Calculated properties

| Crystal | Case | Method | Remark | Shortest bond from adsorbate Ta to surface Ta [Å] | Shortest bond from adsorbate F to surface Ta [Å] | Longest Ta-F bond length within the adsorbate [Å] |
|---|---|---|---|---|---|---|
| TaF5 adsorbed on Si-terminated TaSi2(10-12) precovered with 17.7 Ta per nm² | 1.53 nm² cell | rev-vdW-DF2 | an adsorbed state may be short-lived; the layer has a lower arrangement that the search missed | 2.68 | 2.02 | 2.20 |